Computed values

With LAK, we obtain for TiPtSiGe (No. 26) ((001) plane strained biaxially by +4.5%) a cell volume per atom of 17.2 Å³ per atom.
With rev-vdW-DF2, we obtain for 2H-chromium diselenide ((0001) plane strained biaxially by -2%) a cell volume per atom of 18.2 Å³ per atom.
Calculations on Al3AsSb2 (No. 156) ((11-20) plane strained biaxially by +3%) with PET-MAD-S 1.6+D3(BJ) (machine-learned potential) yield a cell volume per atom of 28.0 Å³ per atom.
Calculations on LuAP (No. 161) with PBEsol yield a cell volume per atom of 10.1 Å³ per atom.